First-principles data

lanthanum cobalt boride LaCo4B (P6/mmm), point defect Ba_La (20-fold site), 1 out of 6 by GGA-PBEsol => density of states within about 0.4 eV of the Fermi level 1.141 states/eV per atom, spin polarisation near the Fermi level -55.55 %, net spin moment of the cell 20.51 μB, largest spin moment on one atom 1.648 μB
tungsten tin sulfide WSnS4, point defect Al_Sn in a sheet, 1 out of 6 by HSE (remark: doubtful: the cells may differ in a second way, such as a distortion that only some of them made, so their differences needn't come from the stated change) => density of states within about 0.4 eV of the Fermi level 0.287 states/eV per atom
Zr2Hf5C3N4 (Cm), point defect Se_N (site 3 of 4), 1 out of 12 by AM05 => density of states within about 0.4 eV of the Fermi level 0.257 states/eV per atom
barium manganese nitride Ba2MnN4 (Fmmm) by GGA-PBEsol (remark: doubtful: two programs disagree under PBEsol) => density of states within about 0.4 eV of the Fermi level 0.919 states/eV per atom, spin polarisation near the Fermi level 10.99 %, largest spin moment on one atom 0.307 μB
Cr-Rh-Pt compound CrRhPt14 (P4/mmm), point defect Ni_Pt (site 5 of 5), 1 out of 28 by r²SCAN => density of states within about 0.4 eV of the Fermi level 1.248 states/eV per atom, spin polarisation near the Fermi level 9.65 %, largest spin moment on one atom 3.073 μB
titanium niobium germanide TiNb2Ge (Cmcm) by LDA (VWN) => density of states within about 0.4 eV of the Fermi level 0.846 states/eV per atom
Mn-Au-Ag compound MnAu2Ag6 (P-1) by GGA-PBEsol => density of states within about 0.4 eV of the Fermi level 0.340 states/eV per atom, spin polarisation near the Fermi level -18.64 %, largest spin moment on one atom 4.080 μB
Zr4ZnGa (I422) by HSE => density of states within about 0.4 eV of the Fermi level 0.680 states/eV per atom
lanthanum palladium germanide La3Pd4Ge4 (C2/m), point defect Bi_Ge (5-fold site), 1 out of 12 by r²SCAN+SOC => density of states within about 0.4 eV of the Fermi level 0.603 states/eV per atom
titanium molybdenum nitride TiMo7N8 (P-6m2), point defect Sb_Mo (site 3 of 4), with 14.3% antimony by HSE => density of states within about 0.4 eV of the Fermi level 0.259 states/eV per atom
Sc3C2 (P-3m1), neutral Sc vacancy (3-fold site), 35-atom cell by DFT-LDA => density of states within about 0.4 eV of the Fermi level 0.459 states/eV per atom
hafnium titanium nitride Hf2Ti2N3 (P-1), point defect Ti_i^0, 35-atom simulation cell by HSEsol => density of states within about 0.4 eV of the Fermi level 0.327 states/eV per atom
Cu3Au-type Ir3Sc by r²SCAN+SOC => density of states within about 0.4 eV of the Fermi level 0.871 states/eV per atom
CrIr8 (I4/mmm), Cu substituting for Ir (next to 1 Cr and 11 Ir), 1 in 24 by HSE => density of states within about 0.4 eV of the Fermi level 0.660 states/eV per atom
zirconium lead arsenide Zr5Pb3As (P63/mcm), point defect Sb_As, 1 out of 4 by r²SCAN+SOC => density of states within about 0.4 eV of the Fermi level 0.488 states/eV per atom
ScFeAl5 (P4/mmm), Os substituting for Fe, 1 in 4 by optB88-vdW => density of states within about 0.4 eV of the Fermi level 0.411 states/eV per atom
Ti4MoRh11 (Ama2), far pair by GGA-PBEsol => density of states within about 0.4 eV of the Fermi level 0.851 states/eV per atom, interaction energy of the pair (negative for attraction) 0.171 eV
gold tin antimonide Au2SnSb2 (R-3m), point defect V_Au^0, 35-atom simulation cell by GGA-PBEsol => density of states within about 0.4 eV of the Fermi level 0.488 states/eV per atom
HfCoIn5 (P4/mmm) by DFT-LDA => density of states within about 0.4 eV of the Fermi level 0.495 states/eV per atom
La-Pd-In compound La2Pd2In (P4/mbm), point defect Ag_Pd, 1 out of 12 by HSE => density of states within about 0.4 eV of the Fermi level 0.538 states/eV per atom
magnesium lanthanum indium silicide Mg2LaInSi (I4mm), point defect Pb_Mg, 1 out of 10 by GGA-PBEsol => density of states within about 0.4 eV of the Fermi level 0.488 states/eV per atom
BaBi4O6Cl2 (I4/mmm), neutral Bi vacancy (site 1 of 2), 26-atom cell by HSE03 => density of states within about 0.4 eV of the Fermi level 0.551 states/eV per atom
ordered NbMoS3.5Se0.5 (Pm) by r²SCAN+rVV10+SOC => density of states within about 0.4 eV of the Fermi level 0.485 states/eV per atom
WHg2TlF6 (Immm), Cl substituting for F (site 1 of 2), 1 in 18 by TM => density of states within about 0.4 eV of the Fermi level 0.788 states/eV per atom